DFT results

- monoclinic scandium(III) telluride (Sc2Te3) (space group P21/m, No. 11), (010) surface, t_film = 8.1 Å: HSE12s electron affinity 4.19 eV